Calculated properties

PBEsol gives S substituting for Co at the coincidence interface of Si-terminated CoSi2(111) with bcc Ta(110) (one solute atom per 1.22 nm², matched at 5:8 surface cells, rotated by 24.7°, Ta strained by 0.5% and -1.5%) (remark: not checked against measurements; an idealized interface, with no sites tried inside the Ta; the solute relaxes over 1 Å off that site) an impurity segregation energy at the most favourable site with respect to a substitutional lattice site in bulk CoSi2 (negative = exothermic) of -0.35 eV.